Simulation summary

Formula, Space group, Case, Functional, Remark, Result
C14 Be2W, -, "neutral tungsten-on-beryllium antisite (site 2 of 2), 36-atom host supercell, Be-rich regime", r2SCAN meta-GGA, -, formation enthalpy 4.81 eV
(100)-oriented orthorhombic La3As2S surface, Immm, 8.5-Å-thick slab, DFT (PBEsol), -, electron work function 2.95 eV
hexagonal Ti4SiN3, P6_3/mmc, -, GFN1-xTB (tight binding), -, C44 72.01 GPa; polycrystalline Poisson's ratio ν (Hill average) 0.320
Nb2TiVO8, Imm2, "(100) surface, 10.0 Å film", r2SCAN meta-GGA, doubtful: a label or description may not fit the structure that was computed, total magnetic moment per atom 0.25 μ_B/atom